crystal  symmetry  functional  remark  enthalpy of formation [eV/atom]  expt.
GaBNSb  No. 187  PBE+D3(BJ)  -  0.64  -
Ba<sub>2</sub>CrSbO<sub>6</sub>  No. 225  PBE+U  -  -2.63  -
ordered Sc<sub>0.8</sub>Al<sub>0.2</sub>N  No. 166  optB88-vdW  doubtful: it includes the strain energy of another functional's geometry  -2.24  -
ZnS  No. 194  r2SCAN+D3(BJ)  -  -0.72  ZnS (phase not stated): formation enthalpy -205.6 kJ/mol, or -1.065 eV/atom (298 K)